First-principles data

According to RPBE//rev-vdW-DF2, Ru(dmpd)2 adsorbed on Ru(10-15) precovered with 5.9 O per nm² (1.69 nm² cell, dmpd: 2,4-dimethylpentadienyl) (remark: the same calculation in rev-vdW-DF2 missed its lab check on clean surfaces; the layer rearranges into a higher form than its reference, and a lower one may exist; an adsorbed state may be short-lived; the search may have missed a lower arrangement of the layer; it binds differently on the clean surface) has an E_ads − E_ads(clean surface), positive if weaker of 2.45 eV. According to rev-vdW-DF2, N2O adsorbed on Rh(111) precovered with 1.9 (Cp) per nm² (1.57 nm² cell) (remark: this method missed its lab check on clean surfaces; the clean surface's cell may differ in width) has an E_ads − E_ads(clean surface), positive if weaker of -0.16 eV. According to RPBE//rev-vdW-DF2, HCOO adsorbed on Mo(321) precovered with 1.8 acac per nm² (1.67 nm² cell, acac: acetylacetonate) (remark: the same calculation in rev-vdW-DF2 missed its lab check on clean surfaces; the layer has a lower arrangement that the search missed; the clean surface's cell may differ in width) has an E_ads − E_ads(clean surface), positive if weaker of 0.53 eV. According to RPBE//rev-vdW-DF2, NH3(ads) on Ir(211) with an initial acetylacetonate coverage of 1.6 per nm² (1.82 nm² cell, acac: acetylacetonate) (remark: the same calculation in rev-vdW-DF2 missed its lab check on clean surfaces; the layer rearranges into a lower form than its reference; the search may have missed a lower arrangement of the layer; the clean surface's cell may differ in width) has an E_ads − E_ads(clean surface), positive if weaker of 0.09 eV. According to r2SCAN+rVV10//rev-vdW-DF2, Si2H6* on iPr-amd-precovered Si-terminated CoSi2(111) (1.3 iPr-amd per nm²) (1.49 nm² cell, iPr-amd: N,N'-diisopropylacetamidinate) (remark: the same calculation in rev-vdW-DF2 missed its lab check on clean surfaces; the clean surface's cell may differ in width) has an E_ads − E_ads(clean surface), positive if weaker of 0.03 eV. At the RPBE//rev-vdW-DF2 level, Al(CH3)2Cl adsorbed on Al/Ni-terminated NiAl(110) precovered with 3.7 (Cp) per nm² (1.64 nm² cell) (remark: the same calculation in rev-vdW-DF2 missed its lab check on clean surfaces; the clean surface's cell may differ in width; it binds differently on the clean surface) shows an E_ads − E_ads(clean surface), positive if weaker of 0.33 eV. At the r2SCAN+rVV10//rev-vdW-DF2 level, Si2Cl6 adsorbed on the Ni/Si-terminated (111) surface of NiSi precovered with 1.9 dmap per nm² (1.54 nm² cell, dmap: 1-dimethylamino-2-propoxide) (remark: the same calculation in rev-vdW-DF2 missed its lab check on clean surfaces; the layer has a lower arrangement that the search missed; the clean surface's cell may differ in width) shows an E_ads − E_ads(clean surface), positive if weaker of 0.00 eV. According to RPBE//rev-vdW-DF2, SiH3 on Si-terminated MnP-type RhSi(011) (cell axes b < a < c) pre-covered with 8.8 Cl/nm² (A = 1.58 nm²) (remark: the same calculation in rev-vdW-DF2 missed its lab check on clean surfaces; an adsorbed state may be short-lived) has an E_ads − E_ads(clean surface), positive if weaker of 0.70 eV. According to r2SCAN+rVV10//rev-vdW-DF2, single Cl atom on CoSi(100) terminated by both Co and Si, bearing 1.9 C5H5 per nm² (A = 1.56 nm²) (remark: the same calculation in rev-vdW-DF2 missed its lab check on clean surfaces; the slab's lower magnetic state isn't used; the clean surface's cell may differ in width) has an E_ads − E_ads(clean surface), positive if weaker of -0.05 eV.